We ran DFT (PBEsol) on ordered Ta1.5Nb0.5O5 (Pm) (remark: doubtful) and found that its hole eff. mass (directional harmonic avg.) is 4.884 m₀.
We ran DFT (r2SCAN) on SrVZnF6 (P312) and found that its highest spin magnetic moment among all atomic sites is 2.430 μ_B.
When a NbNi2Al5(1 0 0) slab (I4/mmm) (thickness t = 3.9 Å) is calculated with r2SCAN+rVV10, the density of states N(E) averaged over approximately EF ± 0.2 eV is 0.514 states/eV per atom.
We ran HSE06+BSE on the (010) surface of BeZnTe2 (Pna21) (4.1 Å film) and found that its binding energy Eb of the lowest-energy direct exciton is 1.095 eV and its first bright exciton energy EX is 2.432 eV.
When Si-site Pt (PtSi) in β-zirconium monosilicide (1 in every 12 substituted) is calculated with r2SCAN+rVV10, the density of states N(E) averaged over approximately EF ± 0.4 eV is 0.415 states/eV per atom.
When BaCaCdPAs (Cmc21) is calculated with DFT (PBEsol), the hole eff. mass (directional harmonic avg.) is 0.285 m₀, the arithmetic mean of the Voigt and Reuss shear moduli is 29.08 GPa, the Young's modulus (Voigt–Reuss–Hill average) is 72.29 GPa, the VRH Poisson's ratio is 0.243 and the longitudinal acoustic velocity (polycrystalline average) is 4.168 km/s.
We ran HSE12 on BeHgS2 (R3m) and found that its calculated band gap is 2.22 eV.
When Br substituting for Te in Li2PdTeO6 (R3) (1 in 4) is calculated with DFT-LDA (remark: doubtful: it includes the strain energy of another functional's geometry), the substitution energy is 5.80 eV.
We ran hybrid DFT (HSE06) on Ta-site Mo (MoTa) in SbTaO4 (Pnna) (1 in every 8 substituted) and found that its calculated energy separation between the highest filled and lowest empty states is 2.026 eV, its total magnetic moment per cell is 1 μ_B and its highest spin magnetic moment among all atomic sites is 0.521 μ_B.
When Si substituting for Al in Zn7Al (Fm-3m) (1 in 4) is calculated with DFT-LDA (remark: doubtful: it includes the strain energy of another functional's geometry), the substitution energy is 0.55 eV.
When In-site Y (YIn) in φ-AgIn2 (1 in every 16 substituted) is calculated with MS1, the density of states N(E) averaged over approximately EF ± 0.4 eV is 0.375 states/eV per atom.
We ran r2SCAN+D3(BJ)-ATM on a neutral Li interstitial (Li_{i}) in BaAg2IrF8 (P2/m) (36-atom simulation cell) (remark: doubtful: the average over energy may be far from the value at the Fermi level itself, and can even change the other way) and found that its density of states N(E) averaged over approximately EF ± 0.4 eV is 0.233 states/eV per atom.
We ran DFT (PBEsol) on ZnVO3 (Cmcm) and found that its cell volume per atom is 13.9 Å3/atom.
We ran hybrid DFT (HSE06) on a ScIn3GaN5(11-20) slab (R3m) (thickness t = 5.2 Å) and found that its average nearest-neighbor distance ⟨dNN⟩ is 2.000 Å, its z_max − z_min of the slab's atomic positions is 3.657 Å and its shortest interatomic distance d_min is 1.848 Å.
When neutral Hf on the Fe site (HfFe) in Hf3Ru4Fe (P4/mmm) (32-atom simulation cell) is calculated with DFT (PBEsol) (remark: doubtful: the result may have an error that comes from the set-up or the analysis), the mean radial displacement of the defect's first coordination shell (positive outward) is 0.044 Å.
When a La2RhAs2(10-10) slab (P63/mmc) (thickness t = 11.0 Å) is calculated with HSE12, the density of states N(E) averaged over approximately EF ± 0.2 eV is 0.365 states/eV per atom.